Calculated properties

Rb2Mg5Ga3 (I4/mmm) / r²SCAN / middle principal plasma frequency normalised by the highest 1 / α_sol (flat surface) 41 % / T_vis (daylight, 10 nm thick film) 22 % / Q_LSP (−ε′/ε″) at 633 nm 0.00 / reflectance at 633 nm 53 % / reflectance contrast between polarisations at 633 nm 3 points
ZrAuGa (P-6m2) / r²SCAN / middle principal plasma frequency normalised by the highest 1 / α_sol (flat surface) 48 % / T_vis (daylight, 10 nm thick film) 16 % / Q_LSP (−ε′/ε″) at 633 nm 0.00 / reflectance at 633 nm 54 % / reflectance contrast between polarisations at 633 nm 12 points
HfTeS (P3m1) / r2SCAN+rVV10 (remark: only rough, in a semimetal) / middle principal plasma frequency normalised by the highest 1
Fe3Al8 (C2/c) / r²SCAN / middle principal plasma frequency normalised by the highest 0.86 / α_sol (flat surface) 50 % / T_vis (daylight, 10 nm thick film) 22 % / Q_LSP (−ε′/ε″) at 633 nm 0.00 / reflectance at 633 nm 50 % / reflectance contrast between polarisations at 633 nm 6 points
Sc3GeTe2 (R-3m) / r²SCAN / middle principal plasma frequency normalised by the highest 1 / α_sol (flat surface) 59 % / T_vis (daylight, 10 nm thick film) 39 % / Q_LSP (−ε′/ε″) at 633 nm 0.00 / reflectance at 633 nm 42 % / reflectance contrast between polarisations at 633 nm 17 points
fcc Pd / r²SCAN / middle principal plasma frequency normalised by the highest 1 / α_sol (flat surface) 24 % / T_vis (daylight, 200 nm thick film) 0.00 % / Q_LSP (−ε′/ε″) at 555 nm 0.85 / reflectance at 555 nm 70 % / reflectance contrast between polarisations at 555 nm 0 points
Mg2Pd3In3 (R-3m) / r²SCAN / middle principal plasma frequency normalised by the highest 1 / α_sol (flat surface) 24 % / T_vis (daylight, 10 nm thick film) 46 % / Q_LSP (−ε′/ε″) at 633 nm 2.03 / reflectance at 633 nm 82 % / reflectance contrast between polarisations at 633 nm 11 points
ErFe2Al (Pmma) / r²SCAN / middle principal plasma frequency normalised by the highest 0.89 / α_sol (flat surface) 42 % / T_vis (daylight, 10 nm thick film) 23 % / Q_LSP (−ε′/ε″) at 633 nm 0.02 / reflectance at 633 nm 54 % / reflectance contrast between polarisations at 633 nm 2 points
TiMo (Cmmm) / r²SCAN / middle principal plasma frequency normalised by the highest 0.99 / α_sol (flat surface) 33 % / T_vis (daylight, 200 nm thick film) 0.00 % / Q_LSP (−ε′/ε″) at 555 nm 0.25 / reflectance at 555 nm 60 % / reflectance contrast between polarisations at 555 nm 8 points
UNiGe (Pnma) / r²SCAN / middle principal plasma frequency normalised by the highest 0.76 / α_sol (flat surface) 47 % / T_vis (daylight, 10 nm thick film) 21 % / Q_LSP (−ε′/ε″) at 555 nm 0.00 / reflectance at 555 nm 51 % / reflectance contrast between polarisations at 555 nm 6 points
Ag2HgGeO4 (Fmm2) / r²SCAN (remark: only rough, in a semimetal) / middle principal plasma frequency normalised by the highest 0.65
Pt2SnBi3 (Pm) / r2SCAN+rVV10 / middle principal plasma frequency normalised by the highest 0.90 / α_sol (flat surface) 38 % / T_vis (daylight, 200 nm thick film) 0.00 % / Q_LSP (−ε′/ε″) at 555 nm 0.08 / reflectance at 555 nm 61 % / reflectance contrast between polarisations at 555 nm 4 points
Y5Si3 (P63/mcm) / r²SCAN / middle principal plasma frequency normalised by the highest 0.98 / α_sol (flat surface) 52 % / T_vis (daylight, 10 nm thick film) 29 % / Q_LSP (−ε′/ε″) at 532 nm 0.00 / reflectance at 532 nm 44 % / reflectance contrast between polarisations at 532 nm 3 points
W2B (I4/mcm) / r²SCAN / middle principal plasma frequency normalised by the highest 0.88 / α_sol (flat surface) 41 % / T_vis (daylight, 200 nm thick film) 0.00 % / Q_LSP (−ε′/ε″) at 555 nm 0.00 / reflectance at 555 nm 49 % / reflectance contrast between polarisations at 555 nm 12 points
Hg2GeSiSb4 (I-4) / r²SCAN (remark: only rough, in a semimetal) / middle principal plasma frequency normalised by the highest 0.88
YGe2 (Cmmm) / r²SCAN / middle principal plasma frequency normalised by the highest 0.91 / α_sol (flat surface) 39 % / T_vis (daylight, 10 nm thick film) 23.1 % / Q_LSP (−ε′/ε″) at 555 nm 0.18 / reflectance at 555 nm 56 % / reflectance contrast between polarisations at 555 nm 3 points
Ni3Cu13 (C2/m) / r²SCAN / middle principal plasma frequency normalised by the highest 0.95 / α_sol (flat surface) 28 % / T_vis (daylight, 200 nm thick film) 0.00 % / Q_LSP (−ε′/ε″) at 555 nm 0.79 / reflectance at 555 nm 67 % / reflectance contrast between polarisations at 555 nm 1 points
Y4ZnSe3 (I4/mmm) / r²SCAN / middle principal plasma frequency normalised by the highest 0.90 / α_sol (flat surface) 55 % / T_vis (daylight, 10 nm thick film) 45 % / Q_LSP (−ε′/ε″) at 633 nm 0.00 / reflectance at 633 nm 40 % / reflectance contrast between polarisations at 633 nm 9 points
PrSbTe (P4/nmm) / r²SCAN / middle principal plasma frequency normalised by the highest 1 / α_sol (flat surface) 52 % / T_vis (daylight, 200 nm thick film) 1 % / Q_LSP (−ε′/ε″) at 555 nm 0.00 / reflectance at 555 nm 27 % / reflectance contrast between polarisations at 555 nm 10 points
Ti3SnC2 MAX phase (P63/mmc) / r²SCAN / middle principal plasma frequency normalised by the highest 1 / α_sol (flat surface) 47 % / T_vis (daylight, 200 nm thick film) 0.00 % / Q_LSP (−ε′/ε″) at 555 nm 0.00 / reflectance at 555 nm 48 % / reflectance contrast between polarisations at 555 nm 6 points
ScZr2In (I4/mmm) / r²SCAN / middle principal plasma frequency normalised by the highest 1 / α_sol (flat surface) 41 % / T_vis (daylight, 200 nm thick film) 0.00 % / Q_LSP (−ε′/ε″) at 555 nm 0.13 / reflectance at 555 nm 55 % / reflectance contrast between polarisations at 555 nm 9 points
Fe3Al2B2 (Cmmm) / r²SCAN / middle principal plasma frequency normalised by the highest 0.66 / α_sol (flat surface) 49 % / T_vis (daylight, 10 nm thick film) 31 % / Q_LSP (−ε′/ε″) at 532 nm 0.00 / reflectance at 532 nm 43 % / reflectance contrast between polarisations at 532 nm 12 points
In3Se2 (R-3m) / r2SCAN+rVV10 / middle principal plasma frequency normalised by the highest 1 / α_sol (flat surface) 51 % / T_vis (daylight, 10 nm thick film) 20 % / Q_LSP (−ε′/ε″) at 633 nm 0.00 / reflectance at 633 nm 43 % / reflectance contrast between polarisations at 633 nm 6 points
Ta6Fe7 mu phase / r2SCAN+rVV10 / middle principal plasma frequency normalised by the highest 1 / α_sol (flat surface) 37 % / T_vis (daylight, 10 nm thick film) 14 % / Q_LSP (−ε′/ε″) at 633 nm 0.01 / reflectance at 633 nm 62 % / reflectance contrast between polarisations at 633 nm 2 points
Mg5In2 (Ibam) / r²SCAN / middle principal plasma frequency normalised by the highest 0.92 / α_sol (flat surface) 25 % / T_vis (daylight, 10 nm thick film) 12 % / Q_LSP (−ε′/ε″) at 633 nm 0.93 / reflectance at 633 nm 79 % / reflectance contrast between polarisations at 633 nm 1 points
NdPtGa3 (I-4m2) / r²SCAN / middle principal plasma frequency normalised by the highest 0.94 / α_sol (flat surface) 43 % / T_vis (daylight, 10 nm thick film) 28 % / Q_LSP (−ε′/ε″) at 300 nm 0.04 / reflectance at 300 nm 45 % / reflectance contrast between polarisations at 300 nm 1 points
CaCu5-type YCu5 / r²SCAN / middle principal plasma frequency normalised by the highest 0.62 / α_sol (flat surface) 28 % / T_vis (daylight, 10 nm thick film) 38 % / Q_LSP (−ε′/ε″) at 633 nm 0.88 / reflectance at 633 nm 67 % / reflectance contrast between polarisations at 633 nm 19 points
Nb2Si (I4/mcm) / r²SCAN / middle principal plasma frequency normalised by the highest 0.72 / α_sol (flat surface) 42 % / T_vis (daylight, 10 nm thick film) 17.9 % / Q_LSP (−ε′/ε″) at 555 nm 0.00 / reflectance at 555 nm 54 % / reflectance contrast between polarisations at 555 nm 8 points
MoB-type WB / r²SCAN / middle principal plasma frequency normalised by the highest 1 / α_sol (flat surface) 34 % / T_vis (daylight, 200 nm thick film) 0.00 % / Q_LSP (−ε′/ε″) at 555 nm 0.14 / reflectance at 555 nm 62 % / reflectance contrast between polarisations at 555 nm 4 points
Ca5Ge3 (I4/mcm) / r²SCAN (remark: only rough, in a semimetal) / middle principal plasma frequency normalised by the highest 1
SrZnSn (P63/mmc) / r²SCAN (remark: only rough, in a semimetal) / middle principal plasma frequency normalised by the highest 1
Y5GaTe4 (I4/m) / r2SCAN+rVV10 / middle principal plasma frequency normalised by the highest 0.86 / α_sol (flat surface) 61 % / T_vis (daylight, 10 nm thick film) 47 % / Q_LSP (−ε′/ε″) at 633 nm 0.00 / reflectance at 633 nm 33 % / reflectance contrast between polarisations at 633 nm 5 points